formula & case & theory & remark & mean position of the majority-spin V d resonance in the conduction band with respect to the valence band top [eV] & onset of the majority-spin V d-derived states in the conduction band above the VBM [eV] & top of the spin-majority V d-derived band in the CB, measured from the VBM [eV] & filling fraction of the majority-spin V d state in the conduction band [%] & share on V of the majority-spin V d level in the conduction band [%] \\
\hline
4H-SiC (P63mc) with V on 2.78% of the C sites (1.3×10²¹ cm⁻³) & periodic array of neutral dopants, site beside 4 Si (hexagonal), at the undoped r2SCAN lattice, site symmetry m, no spin-orbit coupling & LAK on r²SCAN geometries & not checked against measurements; another form is close in energy, and other methods may prefer it & 3.82 & 3.35 & 4.54 & 0.0 & 46 \\
c-Si (Fd-3m) containing 1.5×10²¹ V atoms per cm³ on lattice sites (3.12 at.%) & regularly spaced neutral dopants, constrained to the pristine r2SCAN cell, no SO coupling & r2SCAN & not checked against measurements; its carriers are neither clearly free nor bound; the valence band edge is ill-defined & 1.30 & 0.91 & 1.95 & 0.0 & 53 \\
2H-WSe$_{2}$ (P63/mmc) with 12.5% of the W atoms replaced by V (2.0×10²¹ cm⁻³) & ordered uncharged dopants in a bulk layered crystal, r2SCAN+rVV10-optimized lattice of the undoped material, spin-orbit effects ignored & r²SCAN on r²SCAN+rVV10 geometries & not checked against measurements & 1.53 & 0.87 & 2.56 & 0.0 & 46 \\